First-principles data

w-AlN, pair made of a carbon-on-nitrogen substitution and a carbon-on-nitrogen substitution, charge -1, spin 1/2, about Cs symmetry / HSE / combined contribution of all aluminum atoms to the net spin magnetisation 0.14 electrons / combined contribution of all carbon atoms to the net spin magnetisation 0.74 electrons / combined contribution of all nitrogen atoms to the net spin magnetisation 0.11 electrons
corundum (Al₂O₃), pair made of a zinc-on-aluminum substitution and an aluminum monovacancy, charge -1, spin 3/2, about C1 symmetry / HSE (remark: the ground state is unsure) / combined contribution of all aluminum atoms to the net spin magnetisation -0.04 electrons / combined contribution of all oxygen atoms to the net spin magnetisation 3.00 electrons / combined contribution of all zinc atoms to the net spin magnetisation 0.03 electrons